Q: What does r2SCAN give for a Mo atom (bonded to 2 O at 2.16 to 2.27 Å and 9 Mo at 2.66 to 3.24 Å; bonded to the added O; in the electrode's outer plane) at interstitial O (1.5 Å outside the electrode's outer plane) in a stack of monoclinic HfO2(010) between Mo(110) electrodes (remark: one small model of the interface)?
A: The Bader charge of Mo (ground state) is 0.41 e.

Task: estimate the r²SCAN on r²SCAN+rVV10 geometries result for a Mo atom (in F5Mo; bonded to 5 F, and to O of the surface) of reacted MoF6 (split into F5Mo (on Hf and O) and F (on Hf)) on HfO<sub>2</sub>(001) (monoclinic, fluorinated, bridging F: 7.6 nm⁻²) (surface coverage 0.95 nm⁻²) (remark: one of several forms of this termination; the surface is metastable, as it has a lower form; other products may be lower).
Answer: Bader charge of Mo (ground state) 3.12 e

Q: What does r2SCAN give for Mo migration by the interstitial mechanism in ZrSi2 (Cmcm) (axes c < a < b)?
A: The Bader charge of Mo (at the transition state) is -0.16 e, the magnetic moment of Mo (at the transition state) is 0 μB, the relaxation volume (at the transition state) is 19.5 Å³, the shortest Mo-Si distance (at the transition state) is 2.38 Å and the shortest Mo-Zr distance (at the transition state) is 2.74 Å.

Task: estimate the r2SCAN result for Mo incorporated on the Al sublattice (MoAl) in cubic AlIr (Pm-3m, cubic).
Answer: Bader charge of Mo 0.90 e, magnetic moment of Mo 1.51 μB, relaxation volume 6.4 Å³, shortest Mo-Ir distance 2.65 Å and shortest Mo-Al distance 2.98 Å